Compound  Symmetry  Method  Calculated band gap [eV]
Mo2NCl8  P2/c  r²SCAN+U+rVV10  1.00